With r2SCAN, we obtain for tetragonal La2Ni4P3Zn (P-4m2) a volume-normalized absorption cross section of a small nanosphere in water (400–700 nm) of 17 μm²/μm³ and a volume-normalized absorption cross section of a small nanosphere in water (700–1350 nm) of 7.7 μm²/μm³.

With r2SCAN, we obtain for hexagonal BaC6 (P6_3/mmc) a 5p-projected electron count per Ba site in the occupied bands of 5.9, an occupied Ba 5p band center relative to the Fermi level of -14.48 eV, a 2p-projected electron count per C site in the occupied bands of 3.0 and an occupied C 2p band center relative to the Fermi level of -7.82 eV.

Calculations on BaSrSb2As2 (Pm) with r2SCAN+rVV10 yield an interband contribution to ε2 at 0.5 eV of 33, an interband contribution to ε2 at 0.75 eV of 18, an interband contribution to ε2 at 1 eV of 14, an interband contribution to ε2 at 1.25 eV of 16, an interband contribution to ε2 at 1.5 eV of 16 and an interband contribution to ε2 at 2 eV of 15.

Calculations on orthorhombic CuIP4S3 (Cmce) with HSE06 yield a calculated band-gap energy of 2.46 eV.

Calculations on monoclinic CGe2La2Ni2 (C2/m) with r2SCAN yield a 5d-projected electron count per La site in the occupied bands of 2.1, a 4f-projected electron count per La site in the occupied bands of 0.2, an occupied La 4f band center relative to the Fermi level of -1.96 eV, a 3d-projected electron count per Ni site in the occupied bands of 8.7, an occupied Ni 3d band center relative to the Fermi level of -2.64 eV and a 4s-projected electron count per Ge site in the occupied bands of 1.4.

Calculations on tetragonal Ba2BiPd3Sn4 (P-4m2) with r2SCAN yield an interband contribution to ε2 at 0.5 eV of 65, an interband contribution to ε2 at 0.75 eV of 42, an interband contribution to ε2 at 1 eV of 35, an interband contribution to ε2 at 1.25 eV of 24, an interband contribution to ε2 at 1.5 eV of 20 and an interband contribution to ε2 at 2 eV of 14.

Calculations on cubic NdO6PuRb2 (Fm-3m) with r2SCAN (remark: 4f levels left out) yield a convex hull distance ΔE_hull of 0.0 meV atom⁻¹, a ρ_calc of 6.52 g/cc and a total mag. moment w/o 4f contribution of 0.00 μB per formula unit.

Calculations on cubic CsO6Pa2 (Fd-3m) with r2SCAN yield a ħω_p (intraband, unscreened) of 0.94 eV, a lowest plasmon energy ħω_pl of 1.25 eV, a photon-energy span of the clear window above the plasmon of 0.00 eV, an absorptance averaged over the solar spectrum in the opaque limit of 84 %, a T_vis of a 10 nm film of 93 % and an average imaginary part of the interband relative permittivity (800–2500 nm) of 4.2.

With r2SCAN, we obtain for RuRhPdPt (P4mm) a reflectivity (450 nm) of 75 %, a reflectivity (550 nm) of 78 %, a reflectivity (633 nm) of 80 % and a reflectivity (650 nm) of 80 %.

With r2SCAN+rVV10 shifted to the HSE06 gap, we obtain for orthorhombic K3Po2Se2Ta (Fmm2) a refractive index for 589 nm light polarised parallel to the a-axis of 2.54, a RI at 589 nm (along b) of 3.02 and a nc(589 nm) of 2.65.

With r2SCAN, we obtain for hexagonal CoGe2Ti6 (P-62m) a 4p-projected electron count per Ge site in the occupied bands of 3.2 and an occupied Ge 4p band center relative to the Fermi level of -3.04 eV.

With HSE06, we obtain for tetragonal AgCl6CuRb2 (I4/mmm) a calculated band-gap energy of 0.00 eV.